First-principles data

r2SCAN gives the tetragonal Nb2CoOsSn2(100) surface [I-42d] an electron work function of 3.9 eV.
r2SCAN gives the cubic Ba2Sr2As3(100) surface [I213] an electron work function of 2.3 eV.
r²SCAN+rVV10 gives the trigonal Ba2CaCu2Si2(0001) surface [P-3m1] an electron work function of 2.9 eV.
r2SCAN gives the cubic Zr2CoRu(110) surface [Fm-3m] an electron work function of 4.0 eV.
r2SCAN predicts that the (110) surface of Ni2ZnSi [Fm-3m] (no spin) has an electron work function of 4.9 eV.
r2SCAN gives the orthorhombic Hf3BN(011) surface [Pnma] an electron work function of 3.8 eV.
r2SCAN gives the face-centered tetragonal indium(100) surface an electron work function of 3.9 eV. Measurements on In (tetragonal, I4/mmm) find a work function of 4.12 eV.
PBEsol gives the monoclinic ordered PtGe0.5Si0.5(011) surface [P21/m] an electron work function of 4.8 eV.
r²SCAN+rVV10 gives the rhombohedral Nb2BS2(0001) surface [R-3m] an electron work function of 5.9 eV.
r2SCAN gives the orthorhombic Ba2AgSi3(112) surface [Fddd] an electron work function of 3.0 eV.
r2SCAN gives the tetragonal ordered Mg0.5Zn0.5Pt(112) surface [I4/mmm] an electron work function of 4.6 eV.
r2SCAN predicts that the (211) surface of Pd2TiIn [Fm-3m] has an electron work function of 4.2 eV.
r²SCAN+rVV10 predicts that the monoclinic Tl5Cu4Sc10Se4S16(001) surface [P2/m] has an electron work function of 4.8 eV.
r²SCAN+D4 predicts that the trigonal Ti2GeTe2(0001) surface [P-3c1] has an electron work function of 5.1 eV.
r²SCAN+rVV10 predicts that the (111) surface of ThSi [Cmcm] has an electron work function of 3.5 eV.
r²SCAN+rVV10 predicts that the hexagonal Nb5Ge3C(0001) surface [P63/mcm] has an electron work function of 3.8 eV.
r²SCAN+rVV10 predicts that the trigonal RhPdBi2(10-10) surface [P-3m1] has an electron work function of 4.4 eV.
r2SCAN predicts that the tetragonal CaTm2Ru2(001) surface [I4/mmm] has an electron work function of 2.8 eV.
r2SCAN gives the cubic Ti2MoFe(111) surface [Fm-3m] an electron work function of 3.9 eV.
r2SCAN gives the (211) surface of KNi2P4 [I4/mmm] (no spin) an electron work function of 4.1 eV.
PBEsol gives the rhombohedral YHf2ZrN4(01-18) surface [R-3m] an electron work function of 2.1 eV.
r2SCAN predicts that the (221) surface of Nb3Ag [Pm-3n] has an electron work function of 3.9 eV.
r2SCAN gives the (8-3-52) surface of Nb6Tc7Al [R-3] an electron work function of 3.9 eV.
r2SCAN gives the orthorhombic MgRhIn2(021) surface [Cmcm] an electron work function of 3.3 eV.
r2SCAN gives the monoclinic VReSi4(110) surface [C2/m] an electron work function of 5.0 eV.
r2SCAN gives the monoclinic ordered Ni4In1.5Ga0.5N(20-1) surface [P21/m] (ISPIN = 1) an electron work function of 4.3 eV.
r2SCAN predicts that the orthorhombic Ti4WC4N(101) surface [Cmcm] has an electron work function of 3.9 eV.
r²SCAN+rVV10 predicts that the rhombohedral Ba3Pt2(11-20) surface [R-3] has an electron work function of 2.4 eV.
r2SCAN gives the δ-Pd2Al3(11-20) surface an electron work function of 4.8 eV.
r2SCAN predicts that the tetragonal HfCuAu(001) surface [P4/nmm] has an electron work function of 5.2 eV.
r2SCAN predicts that the (10-10) surface of La3Th2Si3C [P63/mcm] has an electron work function of 2.8 eV.
r2SCAN gives the rhombohedral Hf2Zr7N10(0001) surface [R-3m] an electron work function of 5.9 eV.